At the r²SCAN level, a Co3Cu2Ho(10-11) slab (P6/mmm, no. 191) (terminated by a half-occupied layer of Cu over a half-occupied layer of Co and Cu) shows a WF of 4.19 eV.
At the r²SCAN level, the (0001) surface of Ba3Al5 (P63/mmc) (ending in Ba over Al) shows a WF of 2.21 eV.